Formula, Case, Functional, Remark, Length of the new Si-H bond in the product [Å]
H/Si(110) at a coverage of one H on every top-layer Si atom, "etch step (*Si)SiF3 + HF(g) + NH3(g) → *SiH + NH3(g) + SiF4(g) (HF breaking the last Si-Si back bond, with NH3 as the proton's relay; once the site has reacted with 2 HF), 1.25 nm² cell", r²SCAN+rVV10, may include the relief of strain in an etched pit, 1.49
F/4H-SiC(0001) at a coverage of one F on every surface Si site, "etch step (*C)3SiF + H(g) → (*C)2SiHF + *C• (H• breaking the Si-C back bond, from the Si side), 0.98 nm² cell", r²SCAN+rVV10, on the hexagonally stacked one of this polytype's two terraces, 1.47